We ran HSE on CsTeF₇ [R3, #146] and found that its theoretical least direct gap is 5.91 eV.

We ran r²SCAN on Cs2HgPdF6 [I4/mmm] (no spin) and found that its theoretical least direct gap is 1.52 eV.

When Zr2N2S [P63/mmc] is calculated with HSE, the theoretical least direct gap is 2.63 eV.

We ran HSEsol on Rb₂MgI₄ [I4/mmm, #139] and found that its theoretical least direct gap is 3.92 eV, its theoretical band gap with spin-orbit coupling is 3.37 eV, its density is 3.92 g/cm³ and its energy above competing phases is 32 meV/atom.

When PbLuO₂Br [Cmcm, #63] is calculated with HSE, the theoretical least direct gap is 4.44 eV.

When Tl₂FeVS₄ [P4₂22, #93] is calculated with HSE, the theoretical least direct gap is 1.98 eV and the density is 5.22 g/cm³.

We ran HSE on ordered Rb₀.₅K₀.₅GeCl₃ [P2₁, #4] and found that its theoretical least direct gap is 4.81 eV.

When NaLuO2 [R-3m] is calculated with HSE, the theoretical least direct gap is 5.59 eV.